CaMgBiCl [R-3m] by evGW0@r²SCAN => computed energy gap 2.26 eV
Mo<sub>2</sub>SSe<sub>3</sub> [P-1] by r2SCAN => computed energy gap 0.00 eV
In<sub>2</sub>CdF<sub>4</sub> [I4/mmm], +3.6% biaxial strain in the (001) plane, other dimensions held by HSE06 => computed energy gap 1.83 eV
Rb<sub>2</sub>MoCl<sub>4</sub>Br<sub>2</sub> [I4/mmm] by HSE06 => computed energy gap 1.38 eV
3R-silver indium oxide, +1% uniaxial strain along [11-20] by HSE06 => computed energy gap 1.65 eV; vs experiment: unstrained AgInO2 (α, delafossite, R-3m): band gap 1.9 eV
TiZrSnS<sub>6</sub> [Cm] by HSE06+D3(BJ) => computed energy gap 1.05 eV
TiNiIn [P63/mmc], on the lattice of TiPtIn by HSE06 => computed energy gap 0.00 eV
TiMoSi<sub>3</sub>C<sub>5</sub> [P3m1], +1% biaxial strain in the (0001) plane by PBEsol => computed energy gap 0.00 eV
Sr<sub>2</sub>ZnSi [Amm2] by HSEsol => computed energy gap 0.00 eV
half-Heusler VCoSn [F-43m] by LDA => computed energy gap 0.65 eV
Fr<sub>5</sub>CuO<sub>2</sub>Te [P4/mmm], -2% biaxial strain in the (110) plane by HSE06 => computed energy gap 1.51 eV
LiAlGe [F-43m], on the lattice of LiAlSi by LDA => computed energy gap 0.00 eV